Calculated properties

compound, symmetry, system, functional, remark, net magnetization [Bohr magnetons per atom]
tetragonal Co4Rh5Zn, P4/mmm, -, DFT (PBEsol), -, 0.73
tetragonal VNbTaO6, P4_2nm, -, DFT (PBEsol), not the ground state, 0.31
hexagonal PuGa2, P6/mmm, -, DFT (PBEsol), -, 1.87
tetragonal CuFeS2, P-4m2, in the CuAlS2 lattice, HSE06 hybrid DFT, -, 1.25
CrCo2PdN, P4/mmm, -, DFT (PBEsol), -, 0.85
monoclinic Co6PtNi, C2/m, -, BEEF-vdW, -, 1.39
orthorhombic Ga2CrTeO8, Cmmm, -2.4% isotropic strain within the (001) plane, DFT (PBEsol), -, 0.17
trigonal SrIrPdO6, P312, -, DFT (PBEsol), -, 0.32
FeCo5Cd2, I4/mmm, -, r2SCAN meta-GGA, -, 1.40
tetragonal Rb2FeF5, P4/mmm, -, mBEEF, -, 0.00
tetragonal Co3AuN, P-4m2, -, vdW-DF-C09, not the ground state, 0.00
trigonal MnRh3Ga2, P-3m1, uudd state, DFT (PBEsol), -, 0.00